Calculated properties

Calculations on monoclinic C$_{18}$H$_{8}$F$_{2}$S$_{2}$ (#14) with r²SCAN+rVV10 yield a number of 2p electrons per fluorine atom in filled states of 5.2 and an occupied F 2p band center relative to the valence band maximum of -6.74 eV.

Calculations on tetragonal Ni$_{9}$ZnSi$_{2}$ (#123) with r2SCAN yield a number of 3d electrons per nickel atom in filled states of 8.9, a normalized first moment of the occupied Ni 3d projected density of states about E$_{F}$ of -2.11 eV, a number of 3d electrons per zinc atom in filled states of 10, a normalized first moment of the occupied Zn 3d projected density of states about E$_{F}$ of -7.21 eV, a number of 3p electrons per silicon atom in filled states of 3.0 and a normalized first moment of the occupied Si 3p projected density of states about E$_{F}$ of -5.09 eV.

Calculations on monoclinic La$_{2}$C$_{2}$Te (#15) with r2SCAN yield a number of 5d electrons per lanthanum atom in filled states of 1.9, a normalized first moment of the occupied La 5d projected density of states about E$_{F}$ of -3.11 eV, a number of 4f electrons per lanthanum atom in filled states of 0.2, a normalized first moment of the occupied La 4f projected density of states about E$_{F}$ of -2.27 eV, a number of 2p electrons per carbon atom in filled states of 3.0 and a normalized first moment of the occupied C 2p projected density of states about E$_{F}$ of -4.43 eV.

Calculations on C11H8AgN5O3 (P-1) with r²SCAN+rVV10 yield a number of 4d electrons per silver atom in filled states of 9.9, an occupied Ag 4d band center relative to the valence band maximum of -1.70 eV, a number of 2p electrons per carbon atom in filled states of 2.7, an occupied C 2p band center relative to the valence band maximum of -5.41 eV, a number of 2p electrons per oxygen atom in filled states of 4.5 and an occupied O 2p band center relative to the valence band maximum of -3.65 eV.

With r²SCAN+rVV10, we obtain for Si3O2Cl8 (Pnma) a number of 3p electrons per silicon atom in filled states of 1.1, an occupied Si 3p band center relative to the valence band maximum of -3.75 eV, a number of 2p electrons per oxygen atom in filled states of 5.2, an occupied O 2p band center relative to the valence band maximum of -3.57 eV, a number of 3p electrons per chlorine atom in filled states of 5.3 and an occupied Cl 3p band center relative to the valence band maximum of -1.48 eV.

Calculations on Ba4SnGe (C2/c) with r2SCAN yield a number of 5p electrons per barium atom in filled states of 6.0, a normalized first moment of the occupied Ba 5p projected density of states about E$_{F}$ of -14.27 eV, a number of 5s electrons per tin atom in filled states of 1.7, a normalized first moment of the occupied Sn 5s projected density of states about E$_{F}$ of -6.40 eV, a number of 5p electrons per tin atom in filled states of 4.3 and a normalized first moment of the occupied Sn 5p projected density of states about E$_{F}$ of -0.98 eV.

Calculations on monoclinic CaYIr (#12) with r2SCAN yield a number of 4d electrons per yttrium atom in filled states of 2.1, a normalized first moment of the occupied Y 4d projected density of states about E$_{F}$ of -1.79 eV, a number of 5d electrons per iridium atom in filled states of 8.4 and a normalized first moment of the occupied Ir 5d projected density of states about E$_{F}$ of -2.36 eV.

With r2SCAN, we obtain for Pb2O(SeO4) (C2/m) a number of 6s electrons per lead atom in filled states of 1.8, an occupied Pb 6s band center relative to the valence band maximum of -5.24 eV, a number of 6p electrons per lead atom in filled states of 0.9, an occupied Pb 6p band center relative to the valence band maximum of -2.77 eV, a number of 4p electrons per selenium atom in filled states of 1.4 and an occupied Se 4p band center relative to the valence band maximum of -6.04 eV.

With r²SCAN+rVV10, we obtain for orthorhombic CaAl$_{4}$Se$_{7}$ (#31) a number of 3p electrons per aluminum atom in filled states of 1.7, a number of 4p electrons per selenium atom in filled states of 4.7 and an occupied Se 4p band center relative to the valence band maximum of -1.90 eV.

Calculations on AuVS2 (P63/mmc) with r2SCAN yield a number of 5d electrons per gold atom in filled states of 9.6, an occupied Au 5d band center relative to the valence band maximum of -3.98 eV, a number of 3d electrons per vanadium atom in filled states of 3.9, an occupied V 3d band center relative to the valence band maximum of -2.36 eV, a number of 3p electrons per sulfur atom in filled states of 4.5 and an occupied S 3p band center relative to the valence band maximum of -4.39 eV.

Calculations on La3Rh2Cu4 (C2/m) with r2SCAN yield a number of 3d electrons per copper atom in filled states of 9.7 and a normalized first moment of the occupied Cu 3d projected density of states about E$_{F}$ of -3.07 eV.

Calculations on Cs4InBr6 (P4/mnc) with r²SCAN+rVV10 yield a number of 5p electrons per cesium atom in filled states of 6.0, an occupied Cs 5p band center relative to the valence band maximum of -8.78 eV, a number of 5s electrons per indium atom in filled states of 1.4, an occupied In 5s band center relative to the valence band maximum of -4.39 eV, a number of 5p electrons per indium atom in filled states of 1.3 and a number of 4p electrons per bromine atom in filled states of 5.6.

Calculations on orthorhombic C$_{2}$H$_{6}$N$_{2}$O (#19) with r²SCAN+rVV10 yield a number of 2p electrons per nitrogen atom in filled states of 3.8 and an occupied N 2p band center relative to the valence band maximum of -4.83 eV.

With r²SCAN+rVV10, we obtain for tetragonal AgCd$_{2}$AlTe$_{4}$ (#121) a number of 4d electrons per silver atom in filled states of 9.9, an occupied Ag 4d band center relative to the valence band maximum of -3.50 eV, a number of 4d electrons per cadmium atom in filled states of 10, an occupied Cd 4d band center relative to the valence band maximum of -8.46 eV, a number of 3p electrons per aluminum atom in filled states of 1.8 and a number of 5s electrons per tellurium atom in filled states of 1.8.

Calculations on hexagonal Ca$_{3}$PdIn$_{3}$Si$_{2}$ (#189) with r2SCAN yield a number of 4d electrons per palladium atom in filled states of 9.4, a normalized first moment of the occupied Pd 4d projected density of states about E$_{F}$ of -3.03 eV, a number of 5s electrons per indium atom in filled states of 1.2, a normalized first moment of the occupied In 5s projected density of states about E$_{F}$ of -5.80 eV, a number of 5p electrons per indium atom in filled states of 2.4 and a normalized first moment of the occupied In 5p projected density of states about E$_{F}$ of -2.85 eV.

Calculations on SrZr6O2F22 (P63mc) with r2SCAN yield a number of 4d electrons per zirconium atom in filled states of 1.5, an occupied Zr 4d band center relative to the valence band maximum of -3.89 eV, a number of 2p electrons per oxygen atom in filled states of 4.9, an occupied O 2p band center relative to the valence band maximum of -1.33 eV, a number of 2p electrons per fluorine atom in filled states of 5.6 and an occupied F 2p band center relative to the valence band maximum of -2.80 eV.

With r²SCAN+U+rVV10, we obtain for Cr(NH3)4ICl2 (C2/m) a number of 5p electrons per iodine atom in filled states of 5.7, an occupied I 5p band center relative to the valence band maximum of -0.26 eV, a number of 3p electrons per chlorine atom in filled states of 5.6 and an occupied Cl 3p band center relative to the valence band maximum of -1.77 eV.

Calculations on monoclinic Ti$_{8}$ON$_{3}$ (#12) with r2SCAN yield a number of 3d electrons per titanium atom in filled states of 2.7, a normalized first moment of the occupied Ti 3d projected density of states about E$_{F}$ of -1.80 eV, a number of 2p electrons per oxygen atom in filled states of 4.9, a normalized first moment of the occupied O 2p projected density of states about E$_{F}$ of -7.32 eV, a number of 2p electrons per nitrogen atom in filled states of 4.2 and a normalized first moment of the occupied N 2p projected density of states about E$_{F}$ of -5.19 eV.

Calculations on half-Heusler ZrRuTe with r2SCAN yield a number of 4d electrons per zirconium atom in filled states of 3.0, an occupied Zr 4d band center relative to the valence band maximum of -1.95 eV, a number of 4d electrons per ruthenium atom in filled states of 7.6, an occupied Ru 4d band center relative to the valence band maximum of -1.84 eV, a number of 5s electrons per tellurium atom in filled states of 1.6 and an occupied Te 5s band center relative to the valence band maximum of -12.43 eV.

With r2SCAN, we obtain for Mg3Pd (Cmcm) a number of 4d electrons per palladium atom in filled states of 9.7 and a normalized first moment of the occupied Pd 4d projected density of states about E$_{F}$ of -3.38 eV.

Calculations on Y3PS6 (Cmc21) with r2SCAN yield a number of 4d electrons per yttrium atom in filled states of 1.7, a number of 3p electrons per phosphorus atom in filled states of 2.8, a number of 3p electrons per sulfur atom in filled states of 4.7 and an occupied S 3p band center relative to the valence band maximum of -2.62 eV.

Calculations on tetragonal BaPt$_{2}$Bi$_{2}$ (#139) with r²SCAN+rVV10 yield a number of 6p electrons per bismuth atom in filled states of 3.4 and a normalized first moment of the occupied Bi 6p projected density of states about E$_{F}$ of -3.37 eV.

Calculations on Y2Cu2O5 (Pnma) with r2SCAN yield a number of 4d electrons per yttrium atom in filled states of 1.2, an occupied Y 4d band center relative to the valence band maximum of -3.46 eV, a number of 3d electrons per copper atom in filled states of 9.2, an occupied Cu 3d band center relative to the valence band maximum of -2.34 eV, a number of 2p electrons per oxygen atom in filled states of 5.0 and an occupied O 2p band center relative to the valence band maximum of -3.05 eV.

With r2SCAN, we obtain for tetragonal MgTiAu$_{4}$ (#123) a number of 3d electrons per titanium atom in filled states of 2.9, a normalized first moment of the occupied Ti 3d projected density of states about E$_{F}$ of -2.20 eV, a number of 5d electrons per gold atom in filled states of 9.7 and a normalized first moment of the occupied Au 5d projected density of states about E$_{F}$ of -4.84 eV.

Calculations on monoclinic MgNi$_{2}$TeO$_{6}$ (#14) with r²SCAN+U yield a number of 2p electrons per oxygen atom in filled states of 5.2 and an occupied O 2p band center relative to the valence band maximum of -2.83 eV.

Calculations on monoclinic Ba$_{12}$Pt$_{5}$Ag (#12) with r²SCAN+rVV10 yield a number of 5p electrons per barium atom in filled states of 6.0, a normalized first moment of the occupied Ba 5p projected density of states about E$_{F}$ of -14.24 eV, a number of 5d electrons per platinum atom in filled states of 9.5, a normalized first moment of the occupied Pt 5d projected density of states about E$_{F}$ of -3.04 eV, a number of 4d electrons per silver atom in filled states of 9.9 and a normalized first moment of the occupied Ag 4d projected density of states about E$_{F}$ of -5.30 eV.

With r2SCAN, we obtain for monoclinic La$_{3}$Ag$_{3}$Al (#12) a number of 3p electrons per aluminum atom in filled states of 2.3 and a normalized first moment of the occupied Al 3p projected density of states about E$_{F}$ of -1.93 eV.

With r2SCAN, we obtain for orthorhombic CrNiAl$_{12}$ (#38) a number of 3d electrons per chromium atom in filled states of 5.7, a normalized first moment of the occupied Cr 3d projected density of states about E$_{F}$ of -1.73 eV, a number of 3d electrons per nickel atom in filled states of 8.9, a normalized first moment of the occupied Ni 3d projected density of states about E$_{F}$ of -3.06 eV, a number of 3p electrons per aluminum atom in filled states of 2.1 and a normalized first moment of the occupied Al 3p projected density of states about E$_{F}$ of -4.44 eV.

With r2SCAN, we obtain for tetragonal Nb$_{14}$VW (#123) a number of 4d electrons per niobium atom in filled states of 4.3, a normalized first moment of the occupied Nb 4d projected density of states about E$_{F}$ of -1.72 eV, a number of 3d electrons per vanadium atom in filled states of 3.7, a normalized first moment of the occupied V 3d projected density of states about E$_{F}$ of -1.40 eV, a number of 5d electrons per tungsten atom in filled states of 4.9 and a normalized first moment of the occupied W 5d projected density of states about E$_{F}$ of -1.95 eV.

With r2SCAN, we obtain for tetragonal Y$_{2}$Sc$_{2}$BiP (#107) a number of 6p electrons per bismuth atom in filled states of 3.8, a normalized first moment of the occupied Bi 6p projected density of states about E$_{F}$ of -3.14 eV, a number of 3p electrons per phosphorus atom in filled states of 4.0 and a normalized first moment of the occupied P 3p projected density of states about E$_{F}$ of -3.57 eV.

With r2SCAN, we obtain for tetragonal MnZn$_{2}$ (#139) a number of 3d electrons per manganese atom in filled states of 5.8, a normalized first moment of the occupied Mn 3d projected density of states about E$_{F}$ of -3.13 eV, a number of 3d electrons per zinc atom in filled states of 10 and a normalized first moment of the occupied Zn 3d projected density of states about E$_{F}$ of -7.76 eV.

With r2SCAN, we obtain for rhombohedral BaPdPtGa (#160) a number of 4s electrons per gallium atom in filled states of 1.4, a normalized first moment of the occupied Ga 4s projected density of states about E$_{F}$ of -6.76 eV, a number of 4p electrons per gallium atom in filled states of 2.3 and a normalized first moment of the occupied Ga 4p projected density of states about E$_{F}$ of -3.12 eV.